Calculated properties

Crystal & Symmetry & Theory & Calculated band gap [eV] \\
\hline
monoclinic HfBaSb$_2$ & C2/m, no. 12 & r2SCAN+SOC & 0.0 \\